| Formula | Symmetry | System | Functional | Remark | Result |
|---|---|---|---|---|---|
| CsIBr2 (11-20) surface | R-3m, #166 | 12.8 Å film | DFT-HSE06 | - | calculated smallest direct gap 3.155 eV |
| KNa2BiBr6 | R3, #146 | zinc on the sodium site (site 2 of 2), 1 in 6 | r²SCAN+D4 | - | substitution energy 3.56 eV |
| cubic AlSb | - | niobium on the aluminum site, 1 in 16 | DFT-HSE06 | doubtful: it includes the strain energy of another functional's geometry | substitution energy 2.18 eV |
| Hf4NbMoN6 | Amm2 | - | PET-MAD-S 1.6 (machine-learned potential) | - | formation energy -1.61 eV per atom |
| GaBN2 | P-4m2, #115 | - | DFT-HSE06 | - | density 5.408 g/cm³; mean distance to the nearest neighbour 1.702 Å; mean distance from Ga to its 4 nearest neighbours 1.891 Å; mean distance from B to its 4 nearest neighbours 1.639 Å |
| SrZn3 (100) surface | C2/m, #12 | 10.6 Å film | PET-OMAD-S (machine-learned potential) | - | surface energy 0.65 J/m² |
| Cr2Se2ClI | Pmm2, #25 | - | revTPSS | doubtful: it includes the strain energy of another functional's geometry | formation energy -0.68 eV per atom |
| V2TaMoS8 | P-6m2 | Cl substituting for S (site 4 of 4), 1 in 24 | HSE06+D3(BJ) | - | density of states within about 0.4 eV of the Fermi level 0.141 states/eV per atom; spin polarisation near the Fermi level -15.38 %; net spin moment of the cell 6.633 μB; largest spin moment on one atom 1.050 μB |